silicon-I, F_i-Au_Si associate, charge +1, spin 1/2, about Cs symmetry, nucleus: Au with 6 Si at 2.44 to 2.91 Å and 1 F at 2.57 Å, part of the defect, 2.46 Å from the atom with the most spin | HSE06 (remark: transition-metal guests' couplings missed their lab check) | isotropic ¹⁹⁷Au hyperfine coupling a -71.8 MHz | axial ¹⁹⁷Au hyperfine coupling b (A∥ = a + 2b) 14.8 MHz
low quartz (silica), Au_Si center, charge +1, spin 1, about C1 symmetry, nucleus: Au with 4 O at 1.87 to 1.89 Å, part of the defect and with the most spin | HSE06 (remark: transition-metal guests' couplings missed their lab check; the orbital term is left out, and may be large) | isotropic ¹⁹⁷Au hyperfine coupling a -68.9 MHz | axial ¹⁹⁷Au hyperfine coupling b (A∥ = a + 2b) 2.99 MHz